Simulation summary

r2SCAN+rVV10 predicts that Tl3Nb2Se4 [R-3m] has a crystal density of 8.23 g/cm^3, an E_compound − E_competing phases of 46 meV/atom, a cohesion energy of 4.22 eV per atom and a DOS at the Fermi level of 0.43 per eV per atom. r2SCAN+rVV10 gives orthorhombic TiTa₃S₆ [Pmma, #51] a crystal density of 7.32 g/cm^3, an E_compound − E_competing phases of 24 meV/atom, a cohesion energy of 6.25 eV per atom and a DOS at the Fermi level of 0.28 per eV per atom. DFT-r2SCAN gives hexagonal Ca₂Ni₇Rh₃ [P6/mmm, #191] a crystal density of 7.58 g/cm^3, an E_compound − E_competing phases of 117 meV/atom, a cohesion energy of 4.50 eV per atom and a DOS at the Fermi level of 1.12 per eV per atom. DFT-r2SCAN predicts that orthorhombic Al₃VO₆ [Pna2₁, #33] has a crystal density of 3.99 g/cm^3, an E_compound − E_competing phases of 49 meV/atom and a cohesion energy of 6.34 eV per atom. DFT-r2SCAN gives Fe8Co16Sn7Si [Fm-3m] a crystal density of 9.00 g/cm^3, an E_compound − E_competing phases of 60 meV/atom, a cohesion energy of 4.48 eV per atom and a DOS at the Fermi level of 0.16 per eV per atom. DFT-r2SCAN predicts that cubic Nb₄Os₄SnSb₃ [P4̄3m, #215] has a crystal density of 11.24 g/cm^3, an E_compound − E_competing phases of 15 meV/atom, a cohesion energy of 6.08 eV per atom and a DOS at the Fermi level of 0.41 per eV per atom. DFT-r2SCAN gives Zr6O [P-31m] a crystal density of 6.53 g/cm^3, an E_compound − E_competing phases of 15 meV/atom, a cohesion energy of 6.14 eV per atom and a DOS at the Fermi level of 0.57 per eV per atom. r2SCAN+U predicts that LiBa8Cu3(AsO4)7(SO4) [P1] has a crystal density of 4.40 g/cm^3. DFT-r2SCAN gives tetragonal Pd₄AuHg₃ [P4/mmm, #123] a crystal density of 14.83 g/cm^3, an E_compound − E_competing phases of -4 meV/atom, a cohesion energy of 2.88 eV per atom and a DOS at the Fermi level of 0.26 per eV per atom. DFT-r2SCAN gives trigonal GaMo₃Se₃ [P3̄, #147] a crystal density of 6.53 g/cm^3, an E_compound − E_competing phases of 114 meV/atom, a cohesion energy of 4.35 eV per atom and a DOS at the Fermi level of 0.01 per eV per atom. DFT-PBEsol gives Y16Pt7Ge8 [Pm] a crystal density of 7.91 g/cm^3, an E_compound − E_competing phases of 36 meV/atom and a DOS at the Fermi level of 0.51 per eV per atom. r2SCAN+rVV10 predicts that RbCaCl3 [Pnma] has a crystal density of 2.62 g/cm^3, an E_compound − E_competing phases of -28 meV/atom and a cohesion energy of 4.03 eV per atom.